ZrRhSn (P-62c) / r²SCAN / average volume per atom 19.0 Å^3/atom
LiGaSe2 (Pmc21) / rev-vdW-DF2 / magnetic moment per atom 0.00 μ_B/atom
Nd2Mg2Ru (I4/mmm) / PBE / ΔHf -0.11 eV atom⁻¹
K2BaSnI6 (R3) / r²SCAN / average volume per atom 49.5 Å^3/atom